* BaBiBO4 (barium bismuth oxyborate) (P2_1/m), evaluated at temperature T = 600 K: DFT (r2SCAN) lattice thermal conductivity κL 1.3 W/mK, κ_lat without phonon-isotope scattering 1.3 W/mK, lattice thermal conductivity at a grain size of 100 nm 1.2 W/mK, thermal diffusivity of the lattice 0.53 mm²/s, constant-volume volumetric heat capacity ρc_v 2.50 MJ/(m³ K), anharmonic phonon linewidth as a percentage of phonon frequency (weighted by heat capacity) 5.9